First-principles data

Q: What does r2SCAN-L give for a neutral B interstitial in TiIr2Ga (I4/mmm) (32-atom cell, from the pure elements) (remark: doubtful: it includes the strain energy of another functional's geometry)?
A: The defect formation enthalpy ΔH$_f$ is 2.17 eV.